First-principles data

Compound	Space group	System	Functional	Result
olivine-type Ca2SnS4	-	p-type carriers	HSE06 + spin-orbit coupling	thermoelectric power at 600 K and a carrier density of 1e+18 cm⁻³ 657 μV/K; thermoelectric power at 600 K and a carrier density of 1e+19 cm⁻³ 460 μV/K; thermoelectric power at 600 K and a carrier density of 1e+20 cm⁻³ 270 μV/K; thermoelectric power at 600 K and a carrier density of 1e+21 cm⁻³ 112 μV/K
Sr2GaGeP	P21/m	p-type carriers	HSE06 + spin-orbit coupling	thermoelectric power at 600 K and a carrier density of 1e+18 cm⁻³ 241 μV/K; thermoelectric power at 600 K and a carrier density of 1e+19 cm⁻³ 268 μV/K; thermoelectric power at 600 K and a carrier density of 1e+20 cm⁻³ 114 μV/K